DFT-r2SCAN gives an added Ir atom in a-GeS2 (total cell charge 0, mean over cells of the lowest-energy site) (remark: this method missed its lab check; a learned potential made the glass; the guest binds to a flaw of the glass in some cells) a shortest interatomic distance from Ir of 2.31 Å.